The reaction RuO4 → RuO3* + O* at a full inhibitor layer of CF3COOH (bound by CF3COOH → C2O2F3* + ½ H2; 6.3 per nm²) on clean Ru(0001) (1.57 nm² supercell) was studied in r²SCAN+rVV10 (remark: not checked against measurements; the inhibitors move aside, over an unknown barrier), where its reaction energy (from the separated reactants to the adsorbed products) equals -3.08 eV.

Within optB88-vdW//rev-vdW-DF2, the loss of one F atom from adsorbed SiHF to the Mo(110) surface, leaving SiH* and F* (remark: not checked against measurements) is found to have a reaction energy (each species adsorbed separately) of 0.07 eV.